Calculated properties

| compound | symmetry | functional | result |
|---|---|---|---|
| Ag1 Gd1 O2 | R$\bar{3}$m | SevenNet-l3i5 (machine-learned potential) | modulus of rigidity (Hill average) 26.53 GPa; modulus of elasticity (Hill average) 73.29 GPa; elastic tensor component C$_{11}$ 148.8 GPa; elastic tensor component C$_{12}$ 60.13 GPa; elastic tensor component C$_{13}$ 74.34 GPa; elastic tensor component C$_{33}$ 235.9 GPa |
| Cd2 Hg1 S2 Te1 | Cm | Stillinger-Weber (force field) | modulus of rigidity (Hill average) 26.87 GPa; modulus of elasticity (Hill average) 69.33 GPa; VRH Poisson's ratio 0.290; longitudinal wave velocity of the polycrystalline aggregate 3.834 km s⁻¹; S-wave velocity of the polycrystalline material 2.084 km s⁻¹; θ$_{D}$ from the mean sound velocity 229.0 K |
| Lu1 Ni1 Pt2 | P4/mmm | PET-OMat-S (machine-learned potential) | modulus of rigidity (Hill average) 74.84 GPa; modulus of elasticity (Hill average) 195.0 GPa; elastic tensor component C$_{11}$ 229.0 GPa; elastic tensor component C$_{12}$ 130.5 GPa; elastic tensor component C$_{13}$ 131.8 GPa; elastic tensor component C$_{33}$ 239.6 GPa |
| ordered Sn$_{0.5}$Ge$_{0.5}$O$_{2}$ | I4$_{1}$/amd | DFT (PBEsol) | modulus of rigidity (Hill average) 74.94 GPa; modulus of elasticity (Hill average) 198.5 GPa; elastic tensor component C$_{11}$ 321.2 GPa; elastic tensor component C$_{12}$ 75.57 GPa; elastic tensor component C$_{13}$ 131.5 GPa |
| Ba3 Ge1 O5 | P$\bar{4}$3m | MACE-MPA-0 (machine-learned potential) | modulus of rigidity (Hill average) 24.61 GPa; modulus of elasticity (Hill average) 65.86 GPa; elastic tensor component C$_{11}$ 91.46 GPa; elastic tensor component C$_{12}$ 55.81 GPa; elastic tensor component C$_{44}$ 30.55 GPa; VRH Poisson's ratio 0.338 |
| Ag2 Au1 Pd1 Sn2 | P4/nmm | PET-OMat-S (machine-learned potential) | modulus of rigidity (Hill average) 14.53 GPa; modulus of elasticity (Hill average) 41.14 GPa; elastic tensor component C$_{11}$ 99.73 GPa; elastic tensor component C$_{12}$ 79.75 GPa; elastic tensor component C$_{13}$ 66.31 GPa; elastic tensor component C$_{33}$ 105.7 GPa |
| Li3 Pd7 | C2/m | PET-OMat-S (machine-learned potential) | modulus of rigidity (Hill average) 35.27 GPa; modulus of elasticity (Hill average) 95.50 GPa; VRH Poisson's ratio 0.354; longitudinal wave velocity of the polycrystalline aggregate 4.227 km s⁻¹; S-wave velocity of the polycrystalline material 2.010 km s⁻¹; θ$_{D}$ from the mean sound velocity 275.6 K |
| Al4 Mn1 Ni2 | R$\bar{3}$m | PET-OMat-S (machine-learned potential) | modulus of rigidity (Hill average) 74.86 GPa; modulus of elasticity (Hill average) 186.7 GPa; elastic tensor component C$_{11}$ 229.9 GPa; elastic tensor component C$_{12}$ 89.95 GPa; elastic tensor component C$_{13}$ 57.02 GPa; elastic tensor component C$_{33}$ 240.1 GPa |